{"formula": "amorphous Zr53La47 oxynitride with 30% N", "xc": "DFT-r2SCAN", "remark": "a learned potential made the glass", "static dielectric constant": 26.436}
{"formula": "amorphous Si39Mg35B26 oxynitride with 22% N", "xc": "DFT-r2SCAN", "remark": "a learned potential made the glass", "static dielectric constant": 7.065}
{"formula": "glassy Se₅₁Ge₃₈Sb₁₁", "xc": "DFT-r2SCAN", "remark": "a learned potential made the glass", "static dielectric constant": 19.466}
{"formula": "amorphous As28Ge8Se59S5", "xc": "DFT-r2SCAN", "remark": "a learned potential made the glass", "static dielectric constant": 9.922}
{"formula": "glassy Ta₂O₅-HfO₂-SiO₂ (27.1 mol% HfO₂ and 22.6 mol% SiO₂, balance Ta₂O₅)", "xc": "DFT-r2SCAN", "remark": "a learned potential made the glass", "static dielectric constant": 15.731}
{"formula": "amorphous Li35Al34Si31 oxide", "xc": "DFT-r2SCAN", "remark": "a learned potential made the glass", "static dielectric constant": 7.525}
{"formula": "glassy Al₂O₃-ZrO₂-SrO (32.8 mol% ZrO₂ and 10.9 mol% SrO, balance Al₂O₃)", "xc": "DFT-r2SCAN", "remark": "a learned potential made the glass", "static dielectric constant": 11.170}
{"formula": "glassy BaO-ZnO-SiO₂ (32 mol% ZnO and 23 mol% SiO₂, balance BaO)", "xc": "DFT-r2SCAN", "remark": "a learned potential made the glass", "static dielectric constant": 13.489}